Simulation summary

We ran r2SCAN+rVV10 on C9H12ClN (P-1) and found that its energy above hull is 194 meV/atom, its cohesive energy is 4.60 eV/atom and its density is 1.29 g/cm³.
We ran hybrid DFT (HSE06) on HgSbP (No. 156) and found that its calculated band gap is 0.00 eV.
When HfZrV2As2 (No. 107) is calculated with DFT (r2SCAN), the field gradient Vzz (Hf) is -15.1 ×10²¹ V/m², the field gradient's asymmetry (Hf) is 0.00, the quadrupole coupling size (Hf) is 1229 MHz, the highest NQR line (Hf) is 263 MHz, the field gradient Vzz (Zr) is -5.74 ×10²¹ V/m² and the field gradient's asymmetry (Zr) is 0.00.
When Y2MgAl2 (No. 127) is calculated with DFT (r2SCAN), the states at the Fermi level is 0.63 per eV per atom.